Calculated properties

Q: What does DFT-r2SCAN give for ScNiCuGa (space group No. 216)?
A: The colour CIELAB (L*) is 77, the colour CIELAB (a*) is 2, the colour CIELAB (b*) is 15 and the colour CIELAB (C*) is 15.

Task: estimate the r2SCAN+U result for TlCuAlF₆ (space group No. 5).
Answer: field gradient Vzz (Tl) -8.71 ×10²¹ V/m², field gradient's asymmetry (Tl) 0.17, field gradient Vzz (Cu) 29.6 ×10²¹ V/m², field gradient's asymmetry (Cu) 0.01, quadrupole coupling size (Cu) 158 MHz and highest NQR line (Cu) 78.8 MHz

Task: estimate the r2SCAN+rVV10 result for RbNaInI6 (space group P1).
Answer: electrons per atom (filled shells, Rb 4p) 6.0, band centre from the Fermi level (filled shells, Rb 4p) -11.32 eV, electrons per atom (filled shells, In 5s) 1.1, band centre from the Fermi level (filled shells, In 5s) -7.25 eV, electrons per atom (filled shells, In 5p) 1.7 and electrons per atom (filled shells, I 5p) 5.3

Q: What does DFT-r2SCAN give for Pd₇Bi (space group No. 225)?
A: The nearest neighbours (Pd–Bi) is 2.83 Å and the nearest neighbours (Pd–Pd) is 2.83 Å.

Task: estimate the DFT-r2SCAN result for Sr₂Pd₃AlGe₄ (space group No. 115) (remark: metallic, and in good metals electrons carry most of the heat).
Answer: bulk over shear modulus 2.84, longitudinal sound speed 4.37 km/s, transverse sound speed 2.14 km/s, mean sound speed 2.40 km/s, Debye temperature 264 K and minimum lattice thermal conductivity 0.65 W/(m K)

Task: estimate the DFT-r2SCAN result for Ni₄IrPd (space group No. 123).
Answer: reflectance (450 nm) 65 %, reflectance (550 nm) 69 %, reflectance (633 nm) 75 % and reflectance (650 nm) 75 %

Task: estimate the r2SCAN+rVV10 result for Cs₂AuCl (space group No. 63).
Answer: electrons per atom (filled shells, Cs 5p) 6.0, band centre from the valence band top (filled shells, Cs 5p) -9.51 eV, electrons per atom (filled shells, Au 5d) 9.9, band centre from the valence band top (filled shells, Au 5d) -3.13 eV, electrons per atom (filled shells, Cl 3p) 5.8 and band centre from the valence band top (filled shells, Cl 3p) -3.99 eV

Q: What does DFT-r2SCAN give for Al₈BC₅ (space group No. 166)?
A: The bulk modulus is 160 GPa.

Task: estimate the r2SCAN+rVV10 result for BrF (space group P212121).
Answer: mean electron effective mass 3.60 electron masses

Task: estimate the DFT-r2SCAN result for Zr₂Ir₂SbAs (space group No. 6).
Answer: distance to the next valence band 0.00 eV

Task: estimate the DFT-r2SCAN result for Gd₄Hf₃O₁₂ (space group No. 2).
Answer: electrons per atom (filled shells, Gd 5d) 1.2, band centre from the valence band top (filled shells, Gd 5d) -2.56 eV, electrons per atom (filled shells, Gd 4f) 7.1, band centre from the valence band top (filled shells, Gd 4f) -1.93 eV, electrons per atom (filled shells, Hf 5d) 1.7 and band centre from the valence band top (filled shells, Hf 5d) -3.01 eV

Task: estimate the DFT-r2SCAN result for MgNi₅Al₄ (space group No. 123).
Answer: elastic constant (C11) 196 GPa, elastic constant (C12) 126 GPa, elastic constant (C13) 131 GPa, elastic constant (C33) 179 GPa, elastic constant (C44) 117 GPa and elastic constant (C66) 116 GPa